Y11Ta5O28 (No. 12) by r²SCAN -> volume 12.9 Å3/atom